Formula  Symmetry  Theory  Remark  Formation energy from the elements [eV atom⁻¹]
La3P2Te  Immm, no. 71  DFT (PBEsol)  -  -1.6
InAl6P4Sb3  Cm  hybrid DFT (HSE06)  -  -0.4
LuZnGa2  P4/mmm  DFT (PBEsol)  -  -0.5
SnGe3S4  P3m1, no. 156  DFT-LDA  -  -0.3
Ca6Se5  C2/m, no. 12  DFT (r2SCAN)  -  -2.1
wurtzite beryllium telluride  -  hybrid DFT (HSE06)  doubtful: it includes the strain energy of another functional's geometry  -0.5
TiW2NbC2  Pm, no. 6  MACE-MPA-0 (machine-learned potential)  -  -0.4
YbPdLi4  F-43m  MACE-MPA-0 (machine-learned potential)  -  -0.1
NiAg8  I4/mmm, no. 139  SOGGA  -  0.1
Li2TlAsO4  I-42m  r2SCAN+rVV10  doubtful: it includes the strain energy of another functional's geometry  -1.7
In3GaSbAs3  R3m, no. 160  r2SCAN+D3(BJ)-ATM  -  -0.3
V2MoCo9  P-3m1, no. 164  r2SCAN+rVV10  -  0.0
CaAg2SiS4  I222  DFT (PBEsol)  -  -0.8
MgZn4SSe4  R3m, no. 160  PET-OMat-S (machine-learned potential)  -  -0.8
CaAg5  F-43m, no. 216  PBEsol+D3  -  -0.2
calcium gallate  Cmcm, no. 63  DFT-LDA  -  -2.5
nickel orthovanadate  P-1, no. 2  DFT (r2SCAN)  -  -1.9
MgZrFe4  F-43m, no. 216  PET-OMat-S (machine-learned potential)  -  -0.2
Cs2KMoCl6  Fm-3m, no. 225  DFT (r2SCAN)  -  -1.9
W2TaMo3  P2/m, no. 10  SevenNet-0 (machine-learned potential)  -  -0.1
zinc orthostannate  Cmmm, no. 65  RPA@r2SCAN  -  -1.8
LiO8  C2/m, no. 12  BEEF-vdW  -  -0.3
Cs4Ca2MgZnAs4  I-42m  SOGGA  -  -0.7
Cd4SnTe5  R3m, no. 160  DFT (PBEsol)  -  -0.3